Na2LiCu3Cl6 (P31m)
functional: PET-OMat-S+D3(BJ) (machine-learned potential)
energy of formation: -1.2 eV/atom

PdTeSe (P21/c), (010) surface, 6.4 Å film
functional: DFT-PBE
surface energy: 0.3 J/m2

Co3Fe2NiP4 (Pmm2)
functional: DFT-PBE
volume: 12 Å³/atom

Cd2AsBr(11-20) slab (P3m1), 8.3 Å film
functional: DFT-PBE
electron affinity: 4.5 eV

Si2GeO6 (C222)
functional: DFT-PBEsol
energy of formation: -2.5 eV/atom

chalcopyrite zinc tin antimonide
functional: LAK
calculated gap between filled and empty levels: 0.000 eV

rock-salt nickel monoxide
functional: DFT-PBEsol
remark: not the ground state
lattice constant a: 4.112 Å
density: 7.133 g/cm³
mean distance to the nearest neighbour: 2.056 Å
shortest distance between two atoms: 2.056 Å
experiment: a = 4.18 Å, density = 6.7 g/cm³ (bunsenite, synthetic)

zinc-blende Si0.5Ge0.5(110) slab (F-43m), 9.9 Å film, hydrogen-capped
functional: DFT-PBE
ionization energy: 4.6 eV

calcium difluoride(010) slab (Pnma), 3.6 Å film
functional: DFT-PBEsol
surface energy: 0.3 J/m2
experiment: CaF2 (Fm-3m): surface energy = 0.45 J/m² (298 K)

Zn2SSe (P3m1), As substituting for Se, under +3% of biaxial strain in the (0001) plane, 11.1% As
functional: DFT-PBEsol
calculated widest gap near the Fermi level: 1.137 eV
calculated gap between filled and empty levels: 0.000 eV

AlBSb2 (R3m), neutral B-on-Al antisite defect (B_Al), 28-atom cell
functional: DFT-PBE
density of states within about 0.4 eV of the Fermi level: 0.053 states/eV per atom

ordered Hf0.8Zr0.2Se2 (C2/m), two-dimensional crystal, 2 layers
functional: PBE+D3(BJ)
hole mass (harmonic mean over directions): 0.178 m_e

Hf2Ti2NbC5 (Imm2)
functional: DFT (LDA)
density of states within about 0.4 eV of the Fermi level: 0.226 states/eV per atom

monoclinic zirconium oxide, Nb-on-Zr substitution (Nb_Zr), 1 in 8
functional: DFT (LDA)
remark: doubtful: it includes the strain energy of another functional's geometry
substitution energy: 3.3 eV

α-strontium disilicide(001) slab, 4.9 Å film
functional: PET-OMat-S (machine-learned potential)
surface energy: 0.7 J/m2

Al3InN4 (Pm-3m), neutral N vacancy (next to 6 Al), 32-atom cell
functional: DFT-PBE
mean outward shift of the defect site's first shell of neighbours: 0.049 Å
largest shift of a host atom: 0.049 Å